crystal, space group, case, functional, remark, result
ScTiIr2, "Cmmm, orthorhombic", -, r2SCAN+SOC, -, density of states within about 0.2 eV of the Fermi level 0.554 states/eV per atom; mean Fermi velocity 4.525 10⁵ m/s
VSnS2Se2, "P-3m1, trigonal", -, DFT-HSE06, -, largest spin moment on one atom 1.387 μB
KLi2F3, "I4/mmm, tetragonal", -, DFT-r2SCAN, -, formation energy -3.12 eV per atom
CaGaAlS4, "Cmcm, orthorhombic", -, DFT-r2SCAN, -, lattice constant a 7.548 Å; lattice constant b 11.31 Å; lattice constant c 7.468 Å; density 2.760 g/cm³; mean distance to the nearest neighbour 2.342 Å; mean distance from S to its 2 nearest neighbours 2.280 Å
BaGa3In, "I4mm, tetragonal", -, DFT-HSE06, -, volume 24.7 Å³ per atom
HfAu6Ga, "P4/mmm, tetragonal", -, LAK, doubtful: it includes the strain energy of another functional's geometry, formation energy -0.06 eV per atom
Cd5HgSSe5, "R3, rhombohedral", -, TASK, -, calculated smallest direct gap 1.647 eV
TiTaWMo, "Pmmm, orthorhombic", -, DFT-PBEsol, -, "density of states within about 0.2 eV of the Fermi level 1.236 states/eV per atom; mean Fermi velocity 4.795 10⁵ m/s; shear modulus (Hill average) 54.67 GPa; Young's modulus (Hill average) 151.6 GPa; Drude plasma energy (mean over directions) 7.966 eV; resistivity times mean free path, ρλ (mean over directions) 4.676 10⁻¹⁶ Ω m²"
Au2ZnGeS4, "I-42m, tetragonal", at the lattice parameters of Ag2ZnGeS4, DFT-PBEsol, -, lowest optical phonon at the zone centre (negative if imaginary) -43.46 cm⁻¹
CdZnSSe, "P-4m2, tetragonal", at the lattice parameters of MgZnSSe, DFT-r2SCAN, -, lowest optical phonon at the zone centre (negative if imaginary) 37.26 cm⁻¹; mean electronic relative permittivity 5.973; long-wavelength refractive index (mean over directions) 2.444
NaRhF6, "R-3, rhombohedral", -, DFT-r2SCAN, doubtful: two programs disagree under PBEsol, volume 14.0 Å³ per atom
Sr2YAgS4, P2/m, -, SevenNet-l3i5 (machine-learned potential), -, lowest optical phonon at the zone centre (negative if imaginary) 18.12 cm⁻¹
Ti3P, "Pm-3n, cubic", -, PET-MAD-S 1.6 (machine-learned potential), -, volume 14.7 Å³ per atom
CsK2Rb2F5, "C2/m, monoclinic", uniaxially strained by -3% along [001], DFT-r2SCAN, -, "energy relative to the unstrained cell 1.562 meV/atom; uniaxial stress, positive in tension -0.732 GPa"
PdCo8, "I4/mmm, tetragonal", +2% (001) biaxial strain, MEAM (force field), -, lowest optical phonon at the zone centre (negative if imaginary) 145.5 cm⁻¹
In2AlAsSb2, "P3m1, trigonal", +1% (0001) biaxial strain, DFT-HSE06, -, volume 31.2 Å³ per atom
YSbO4, "Cmmm, orthorhombic", -, DFT-PBEsol, doubtful, mean electronic relative permittivity 4.274; long-wavelength refractive index (mean over directions) 2.067
CSe2, "Cmce, orthorhombic", P = 4.5 GPa, DFT (LDA), without LO-TO splitting, highest zone-center phonon 1273 cm⁻¹
PbGe3O8, "P2/m, monoclinic", at the lattice parameters of SnGe3O8, DFT (LDA), -, calculated smallest direct gap 0.556 eV
Sc3Se2SF3, "R32, rhombohedral", -, DFT-r2SCAN, -, volume 15.3 Å³ per atom
InGa2N2As, "Imm2, orthorhombic", -1.5% (001) biaxial strain, DFT-r2SCAN, -, lattice constant a 3.435 Å; lattice constant b 3.574 Å; lattice constant c 15.43 Å; density 6.262 g/cm³; mean distance to the nearest neighbour 2.093 Å; shortest distance from As to its first shell of neighbours 2.358 Å
SbBN2, "P-4m2, tetragonal", at the lattice parameters of AlBN2, DFT-r2SCAN, -, density of states within about 0.2 eV of the Fermi level 0.337 states/eV per atom; mean Fermi velocity 4.204 10⁵ m/s
B2NAs, "P-4m2, tetragonal", uniaxially strained by -1.6% along [001], DFT-HSE06, -, calculated band gap 0.64 eV
Sn2Si3C4Ge, "P3m1, trigonal", uniaxially strained by +1% along [11-20], DFT (LDA), -, calculated band gap 0.00 eV